First-principles data

Crystal; Symmetry; Functional; Spin polarization of the current (negative for minority spin) [%]; ħω_p (minimum over directions) [eV]; Plasma frequency maximized over polarization directions [eV]; Product of bulk resistivity and electron mean free path [10⁻¹⁶ Ω m²]; ρλ along the best axis [10⁻¹⁶ Ω m²]; Product of bulk resistivity and mean free path along the least favourable axis [10⁻¹⁶ Ω m²]
Pa2Ni2In; P4/mbm; DFT-r2SCAN; 0.00; 2.11; 3.59; 22.7; 13.4; 34.9